DFT results

formula	symmetry	system	theory	remark	result
La<sub>8</sub>O<sub>4</sub>SSe<sub>7</sub>	P1, No. 1	-	hybrid DFT (HSE06)	doubtful: it includes the strain energy of another functional's geometry	formation energy referenced to the P21/c phases of La<sub>2</sub>OSe<sub>2</sub> and La<sub>2</sub>OS<sub>2</sub> 0.048 meV per atom
Mo<sub>2</sub>W<sub>3</sub>	I4/mmm, No. 139	substitutional Cr impurity at the Mo site, site fraction 1/10	SevenNet-l3i5 (machine-learned potential)	-	energy of substitution 0.34 eV
RuFe2Ni	P4/mmm	-	SevenNet-0 (machine-learned potential)	-	elastic stiffness coefficient c<sub>11</sub> 185.2 GPa; elastic stiffness coefficient c<sub>12</sub> 213.2 GPa; elastic stiffness coefficient c<sub>13</sub> 164.3 GPa; elastic stiffness coefficient c<sub>33</sub> 202.0 GPa; elastic stiffness coefficient c<sub>44</sub> 58.07 GPa
CoGe<sub>4</sub>Ni	R-3m, No. 166	neutral Co monovacancy, 24-site supercell	optB88-vdW	-	D(E) averaged from about 0.4 eV below to about 0.4 eV above E<sub>F</sub> 0.444 states/eV per atom
B<sub>2</sub>NP	P3m1, No. 156	-	DFT (r2SCAN)	doubtful: it includes the strain energy of another functional's geometry	formation energy per atom -0.32 eV/atom
Cd<sub>2</sub>SeTe	P-4m2, No. 115	substitutional In impurity at the Cd site, site fraction 1/16	PBE+D4	doubtful: it includes the strain energy of another functional's geometry	energy of substitution 0.64 eV
BaCaPt3O8	R3m	-	SevenNet-0 (machine-learned potential)	-	shear modulus (VRH average) 35.32 GPa; Hill-averaged Young's modulus 96.47 GPa; maximum zone-centre phonon frequency ω<sub>max</sub> of the modelled cell 595.7 cm^-1; formation energy referenced to the R-3m phases of Ca<sub>2</sub>Pt<sub>3</sub>O<sub>8</sub> and Ba<sub>2</sub>Pt<sub>3</sub>O<sub>8</sub> 21.69 meV per atom; isotropic Poisson ratio (VRH) 0.366; longitudinal sound speed in the polycrystalline material 4.655 km/s
IrMo	R-3m, No. 166	neutral C interstitial defect, Ir-rich environment, 32 atoms per supercell	DFT (PBE)	doubtful: it includes the strain energy of another functional's geometry	ΔE<sub>f</sub> 1.16 eV
zinc-blende FeN	F-43m	(110) surface, 6.0 Å film	PET-OMat-S (machine-learned potential)	-	E<sub>surf</sub> 1.37 J m-2
Mg<sub>4</sub>O<sub>5</sub>Zn	-	(100) slab, approx. thickness: 9 Å, orientation: {211} (parent cubic basis), substitution: Sn for outermost Mg	hybrid DFT (HSE06)	-	EA 4.36 eV
Ge<sub>5</sub>N<sub>8</sub>Si	Cc, No. 9	neutral N monovacancy (site 2 of 8), 28-site supercell	DFT (PBEsol)	-	avg. 1NN radial relaxation around the defect (+ outward, − inward) -0.050 angstrom; largest host-atom relaxation distance 0.214 angstrom
AsGaILi	R3m, No. 160	neutral As monovacancy, 28-site supercell	PBE+D3(BJ)	doubtful	total spin magnetic moment of the cell 0.320 μB; largest atomic spin magnetic moment 0.067 μB